## ZnSnSbAs in Cc
r2SCAN+rVV10 results
density: 5.67 g/cm³
energy above competing phases: 12 meV/atom
cohesive energy: 2.91 eV/atom

## gamma-brass Zn8Ag5
DFT-PBEsol results
density: 8.99 g/cm³
energy above competing phases: -4 meV/atom
states at Fermi level: 0.15 per eV per atom

## CuYAs2 in P4/nmm, spin-paired calculation
DFT-r2SCAN results
density: 6.71 g/cm³
cohesive energy: 4.37 eV/atom
states at Fermi level: 0.204 per eV per atom

## orthorhombic MgGeN2 in Pna21
DFT-r2SCAN results
density: 4.42 g/cm³
cohesive energy: 4.53 eV/atom
experiment: density 4.41 g/cm³ (X-ray density, X-ray powder diffraction)